{"formula": "a-InGaZnO4", "case": "Zn atom (bonded to 4 O; 2.52 Å from the defect) at an O vacancy holding one H (charge -1; as H on metal; the missing O was bonded to 3 In; nearest metals In at 1.9 Å, In at 2.0 Å, In at 2.2 Å, Zn at 3.0 Å and In at 3.1 Å)", "xc": "LAK on r2SCAN geometries", "remark": "such values missed their lab check; a learned potential made the glass; it may ionize in a larger cell; metals trap two of the electrons, and in HSE06 such forms are almost never as stable as charge +1", "C_Q (e²qQ/h) of ⁶⁷Zn [MHz]": -25.2}
{"formula": "amorphous In-Zn-O with In:Zn = 1:3", "case": "Zn atom (bonded to 4 O; 3.12 Å from the defect) at an O vacancy holding one H (charge -1; as H on metal; the missing O was bonded to 1 In and 3 Zn; nearest metals Zn at 2.0 Å, Zn at 2.1 Å, Zn at 2.4 Å, In at 2.5 Å and Zn at 3.1 Å)", "xc": "HSE06 on r2SCAN geometries", "remark": "such values missed their lab check; a learned potential made the glass; it may ionize in a larger cell; metals trap two of the electrons, and in HSE06 such forms are almost never as stable as charge +1; includes a lasting rearrangement of the glass; the sign means little, as η is near 1", "C_Q (e²qQ/h) of ⁶⁷Zn [MHz]": -17.4}
{"formula": "amorphous In-Ga-Zn oxide (In:Ga:Zn = 1:1:4)", "case": "Zn atom (bonded to 4 O; to 3 O without the defect; 3.13 Å from the defect) at an O vacancy holding two H (charge +2; as one H on metal and a hydroxyl; the missing O was bonded to 1 In and 3 Zn; nearest metals Zn at 1.9 Å, Zn at 2.0 Å, Zn at 2.4 Å, In at 2.6 Å and Ga at 3.1 Å)", "xc": "r2SCAN meta-GGA", "remark": "such values missed their lab check; a learned potential made the glass", "C_Q (e²qQ/h) of ⁶⁷Zn [MHz]": 30.8, "electric-field-gradient (EFG) asymmetry η": 0.72}
{"formula": "amorphous In-Zn-O with In:Zn = 1:1", "case": "Zn atom (bonded to 4 O; 3.26 Å from the defect) at an O vacancy (charge +2; the missing O was bonded to 1 In and 3 Zn; nearest metals Zn at 1.9 Å, In at 2.1 Å, Zn at 2.2 Å, Zn at 3.1 Å and Zn at 3.2 Å)", "xc": "r2SCAN meta-GGA", "remark": "such values missed their lab check; a learned potential made the glass", "C_Q (e²qQ/h) of ⁶⁷Zn [MHz]": -22.1, "electric-field-gradient (EFG) asymmetry η": 0.83}
{"formula": "amorphous In-Ga-Zn oxide (In:Ga:Zn = 5:1:6)", "case": "Zn atom (bonded to 4 O; 2.87 Å from the defect) at an O vacancy holding two H (charge +2; as one H on metal and a hydroxyl; the missing O was bonded to 1 In, 1 Ga and 1 Zn; nearest metals Zn at 1.7 Å, Ga at 2.0 Å, In at 2.8 Å, Zn at 3.3 Å and Zn at 3.3 Å)", "xc": "r2SCAN meta-GGA", "remark": "such values missed their lab check; a learned potential made the glass", "C_Q (e²qQ/h) of ⁶⁷Zn [MHz]": 29.8, "electric-field-gradient (EFG) asymmetry η": 0.41}
{"formula": "amorphous In-Ga-Zn oxide (In:Ga:Zn = 2:1:3)", "case": "Zn atom (bonded to 4 O; 3.94 Å from the defect) at an O vacancy holding one H (charge -1; as H on metal; the missing O was bonded to 1 In, 2 Ga and 1 Zn; nearest metals Ga at 1.3 Å, In at 1.7 Å, Zn at 2.7 Å, Ga at 3.1 Å and Zn at 3.3 Å)", "xc": "HSE06 on r2SCAN geometries", "remark": "such values missed their lab check; a learned potential made the glass; metals trap two of the electrons, and in HSE06 such forms are almost never as stable as charge +1", "C_Q (e²qQ/h) of ⁶⁷Zn [MHz]": 25.0}
{"formula": "amorphous mixed oxide of indium, gallium and zinc in the atomic proportions 2:1:2", "case": "Zn atom (bonded to 3 O; to 4 O without the defect; 1.71 Å from the defect) at an O vacancy (charge 0; the missing O was bonded to 2 In and 2 Zn; nearest metals Zn at 1.6 Å, Zn at 1.7 Å, In at 1.9 Å, In at 2.6 Å and Ga at 3.4 Å)", "xc": "r2SCAN meta-GGA", "remark": "such values missed their lab check; a learned potential made the glass", "C_Q (e²qQ/h) of ⁶⁷Zn [MHz]": 18.6, "electric-field-gradient (EFG) asymmetry η": 0.36}
{"formula": "amorphous mixed oxide of indium, gallium and zinc in the atomic proportions 1:3:6", "case": "Zn atom (bonded to 5 O; 3.16 Å from the defect) at an O vacancy (charge +2; the missing O was bonded to 1 In, 1 Ga and 1 Zn; nearest metals Ga at 2.3 Å, Zn at 2.4 Å, In at 2.5 Å, Ga at 2.7 Å and Zn at 3.2 Å)", "xc": "r2SCAN meta-GGA", "remark": "such values missed their lab check; a learned potential made the glass", "C_Q (e²qQ/h) of ⁶⁷Zn [MHz]": 16.9, "electric-field-gradient (EFG) asymmetry η": 0.53}
{"formula": "amorphous mixed oxide of indium, gallium and zinc in the atomic proportions 2:1:1", "case": "Zn atom (bonded to 3 O and 1 H; to 3 O without the defect; 1.69 Å from the defect) at interstitial H (charge -1; as H on metal; nearest metals Zn at 1.7 Å, Zn at 1.7 Å, In at 2.5 Å, Ga at 3.0 Å and Zn at 3.2 Å)", "xc": "r2SCAN meta-GGA", "remark": "such values missed their lab check; a learned potential made the glass; usually not the lowest form at this charge", "C_Q (e²qQ/h) of ⁶⁷Zn [MHz]": -18.6, "electric-field-gradient (EFG) asymmetry η": 0.56}
{"formula": "amorphous In-Zn oxide (In:Zn = 1:5)", "case": "Zn atom (bonded to 4 O; 3.72 Å from the defect) at an O vacancy holding one H (charge +1; as H on metal; the missing O was bonded to 4 Zn; nearest metals Zn at 1.9 Å, Zn at 2.0 Å, Zn at 2.0 Å, Zn at 2.8 Å and Zn at 3.1 Å)", "xc": "LAK on r2SCAN geometries", "remark": "such values missed their lab check; a learned potential made the glass", "C_Q (e²qQ/h) of ⁶⁷Zn [MHz]": 35.0}
{"formula": "amorphous mixed oxide of indium, gallium and zinc in the atomic proportions 4:1:1", "case": "Zn atom (bonded to 3 O at 1.90 to 1.92 Å), pristine, quenched model 2", "xc": "LAK on r2SCAN geometries", "remark": "such values missed their lab check; a learned potential made the glass", "C_Q (e²qQ/h) of ⁶⁷Zn [MHz]": 51.7}